Computed values

formula, space group, system, functional, remark, result
monoclinic ZnSnSbAs, Cc, "praseodymium at the zinc position, at the chemical potential limit most favorable to the defect", r²SCAN+rVV10 with HSE06 band edges, -, defect formation energy at mid-gap 2.42 eV
perovskite LiNiH3(110) surface, -, "terminated by 2 H, with LiNiH beneath", r2SCAN, -, electron work function 4.77 eV
tetragonal Th3Si2 (thorium silicide), P4/mbm, "(110)-oriented surface, terminated by half a layer of Th, with Th beneath", r2SCAN, -, electron work function 2.96 eV
α-Al2O3, R-3c, Si on Al's site, HSE06, some electrons of Si_Al(-3) may be the host's own; shallow levels aren't counted, most negative stable charge state -3 e